Simulation summary

organosilicate glass (SiCOH) with one methyl group to three Si (modelled as Si30C10O55H30), one HF molecule, at one cell's lowest site, centred 2.45 Å from the nearest atom of the undisturbed glass, closest contact H to O 1.64 Å, at rest by r²SCAN+rVV10 (remark: the glass is a bond-switching model) => highest harmonic vibrational wavenumber of the guest in the rigid glass 3500 cm-1, 2nd highest harmonic normal-mode frequency of the gas species with the glass network fixed 790 cm-1, ω_harm of the guest (3rd highest mode, fixed host) 680 cm-1, 4th highest harmonic frequency of the guest (host atoms fixed) 210 cm-1, 5th highest harmonic frequency of the guest (host atoms fixed) 90 cm-1, 6th highest harmonic frequency of the guest (host atoms fixed) 50 cm-1
hydrogenated amorphous silicon, with 10% H (modelled as H12Si108), one HCl molecule, at one cell's bottleneck, in a ring of 16 Si atoms, centred 1.29 Å from the nearest atom of the undisturbed glass, closest contact H to H 1.34 Å, at the transition state by r²SCAN+rVV10 (remark: a learned potential made the glass; for the intact gas, which may also react with the glass) => highest harmonic vibrational wavenumber of the guest in the rigid glass 2350 cm-1, 2nd highest harmonic normal-mode frequency of the gas species with the glass network fixed 660 cm-1, ω_harm of the guest (3rd highest mode, fixed host) 410 cm-1, 4th highest harmonic frequency of the guest (host atoms fixed) 240 cm-1, 5th highest harmonic frequency of the guest (host atoms fixed) 180 cm-1
a-SiO2 with a low mass density, one Kr atom, lowest-energy interstitial site of one cell, centre 3.53 Å from the nearest pristine host atom, shortest contact with the host Kr···O 3.54 Å, static configuration by r²SCAN+rVV10 (remark: the glass is a bond-switching model) => highest harmonic vibrational wavenumber of the guest in the rigid glass 40 cm-1, 2nd highest harmonic normal-mode frequency of the gas species with the glass network fixed 30 cm-1, ω_harm of the guest (3rd highest mode, fixed host) 20 cm-1
OSG (SiCOH) with two methyl groups per three Si atoms (modeled as Si27C18O45H54), one NH3 molecule, static geometry at the minimum-energy site of one simulation cell, centre 2.44 Å from the closest atom of the guest-free glass, closest contact H···H = 2.39 Å by r²SCAN+rVV10 (remark: the glass is a bond-switching model) => 7th highest harmonic frequency of the guest (host atoms fixed) 320 cm-1, 8th highest harmonic frequency of the guest (host atoms fixed) 230 cm-1, 9th highest harmonic frequency of the guest (host atoms fixed) 160 cm-1, 10th highest harmonic frequency of the guest (host atoms fixed) 130 cm-1, 11th highest harmonic frequency of the guest (host atoms fixed) 100 cm-1, 12th highest harmonic frequency of the guest (host atoms fixed) 70 cm-1
amorphous SiO2 containing one OH for every six silicon atoms (simulated as Si36O75H6), one triplet O2 molecule, lowest-energy interstitial site of one cell, centre 2.93 Å from the nearest pristine host atom, shortest contact with the host O···H 2.77 Å, static configuration by r²SCAN+rVV10 (remark: the glass is a bond-switching model; the search can miss sites where the gas takes an electron or reacts) => highest harmonic vibrational wavenumber of the guest in the rigid glass 1630 cm-1, 2nd highest harmonic normal-mode frequency of the gas species with the glass network fixed 120 cm-1, ω_harm of the guest (3rd highest mode, fixed host) 110 cm-1, 4th highest harmonic frequency of the guest (host atoms fixed) 90 cm-1, 5th highest harmonic frequency of the guest (host atoms fixed) 80 cm-1, 6th highest harmonic frequency of the guest (host atoms fixed) 70 cm-1
amorphous Si2N2O, one N2 molecule, at one cell's bottleneck, in a ring of 5 Si, 4 N and 1 O atoms, centred 1.04 Å from the nearest atom of the undisturbed glass, closest contact N to O 2.19 Å, at the transition state by r²SCAN+rVV10 (remark: a learned potential made the glass; for the intact gas, which may also react with the glass) => highest harmonic vibrational wavenumber of the guest in the rigid glass 2360 cm-1, 2nd highest harmonic normal-mode frequency of the gas species with the glass network fixed 500 cm-1, ω_harm of the guest (3rd highest mode, fixed host) 390 cm-1, 4th highest harmonic frequency of the guest (host atoms fixed) 300 cm-1, 5th highest harmonic frequency of the guest (host atoms fixed) 240 cm-1
amorphous SiBCN with 8% H (modelled as Si28B24N54C8H10), one H2O molecule, at one cell's lowest site, centred 2.28 Å from the nearest atom of the undisturbed glass, closest contact O to Si 2.20 Å, at rest by r²SCAN+rVV10 (remark: the glass is a bond-switching model; for the intact gas, which may also react with the glass) => 7th highest harmonic frequency of the guest (host atoms fixed) 230 cm-1, 8th highest harmonic frequency of the guest (host atoms fixed) 180 cm-1, 9th highest harmonic frequency of the guest (host atoms fixed) 150 cm-1
hydrogen-containing amorphous carbon (36 at.% H, cell formula C96H54), one HCl molecule, at one cell's bottleneck, in a ring of 17 C atoms, centred 1.51 Å from the nearest atom of the undisturbed glass, closest contact H to C 1.92 Å, at the transition state by r²SCAN+rVV10 (remark: the glass is a bond-switching model; for the intact gas, which may also react with the glass) => highest harmonic vibrational wavenumber of the guest in the rigid glass 2400 cm-1, 2nd highest harmonic normal-mode frequency of the gas species with the glass network fixed 640 cm-1, ω_harm of the guest (3rd highest mode, fixed host) 490 cm-1, 4th highest harmonic frequency of the guest (host atoms fixed) 290 cm-1, 5th highest harmonic frequency of the guest (host atoms fixed) 260 cm-1
hydrogenated amorphous silicon carbide (SiC:H) with 42% H (modelled as Si40C44H60), one NH3 molecule, at one cell's lowest site, centred 1.76 Å from the nearest atom of the undisturbed glass, closest contact H to H 1.82 Å, at rest by r²SCAN+rVV10 (remark: the glass is a bond-switching model) => 7th highest harmonic frequency of the guest (host atoms fixed) 840 cm-1, 8th highest harmonic frequency of the guest (host atoms fixed) 760 cm-1, 9th highest harmonic frequency of the guest (host atoms fixed) 430 cm-1, 10th highest harmonic frequency of the guest (host atoms fixed) 340 cm-1, 11th highest harmonic frequency of the guest (host atoms fixed) 310 cm-1, 12th highest harmonic frequency of the guest (host atoms fixed) 230 cm-1
BPSG with an atomic ratio B:P:Si = 3:2:14 (modeled as Si28B6P4O75), one Ar atom, lowest-energy interstitial site of one cell, centre 3.01 Å from the nearest pristine host atom, shortest contact with the host Ar···O 3.09 Å, static configuration by r²SCAN+rVV10 (remark: the glass is a bond-switching model) => highest harmonic vibrational wavenumber of the guest in the rigid glass 90 cm-1, 2nd highest harmonic normal-mode frequency of the gas species with the glass network fixed 60 cm-1, ω_harm of the guest (3rd highest mode, fixed host) 30 cm-1
amorphous Si4O5N2, one triplet O2 molecule, at one cell's bottleneck, in a ring of 7 Si, 2 N and 5 O atoms, centred 2.02 Å from the nearest atom of the undisturbed glass, closest contact O to N 2.32 Å, at the transition state by r²SCAN+rVV10 (remark: a learned potential made the glass; the search can miss sites where the gas takes an electron or reacts) => highest harmonic vibrational wavenumber of the guest in the rigid glass 1560 cm-1, 2nd highest harmonic normal-mode frequency of the gas species with the glass network fixed 370 cm-1, ω_harm of the guest (3rd highest mode, fixed host) 350 cm-1, 4th highest harmonic frequency of the guest (host atoms fixed) 240 cm-1, 5th highest harmonic frequency of the guest (host atoms fixed) 130 cm-1
H-free a-SiO_xC_y with 9 at.% C (cell composition Si42C10O64), one Ne atom, lowest-energy interstitial site of one cell, centre 3 Å from the nearest pristine host atom, shortest contact with the host Ne···O 3.01 Å, static configuration by r²SCAN+rVV10 (remark: the glass is a bond-switching model) => highest harmonic vibrational wavenumber of the guest in the rigid glass 70 cm-1, 2nd highest harmonic normal-mode frequency of the gas species with the glass network fixed 50 cm-1, ω_harm of the guest (3rd highest mode, fixed host) 40 cm-1